First-principles data

amorphous HfO2 on amorphous Al2O3, O atom (bonded to 1 H at 0.97 Å, 1 Al at 1.80 Å and 1 Hf at 2.15 Å; bonded to the added H; 0.5 Å into the amorphous HfO2 from the interface) at an O vacancy with added H (charge +3; 1.2 Å into the amorphous HfO2 from the interface) in a stack | PBEsol ΔSCF on HSE06 geometries (remark: atoms' shifts narrowly missed their lab check; one small model of the interface; includes a wider rearrangement of the stack; atoms move off their sites; the passivant doesn't stay bonded at the defect) | O 1s core-level shift relative to the same atom in the defect-free structure: 1.74 eV | initial-state contribution to the O 1s core-level shift relative to the same atom without the defect: 1.05 eV | final-state contribution to the O 1s core-level shift relative to the same atom without the defect: 0.69 eV